{"formula": "clean Mo(110) surface", "case": "one impact of a neutral 35 eV Ar atom, impact along the surface normal, target point offset 0.1 Å from the highest Mo, lateral distances 0.10 Å to top Mo and 1.47 Å to subsurface Mo (2.1 Å deep), substrate temperature 0 K", "xc": "r2SCAN molecular dynamics", "remark": "not checked against measurements; a longer run might end differently; one trajectory, not a mean", "number of the slab's bonds left broken": 0.00}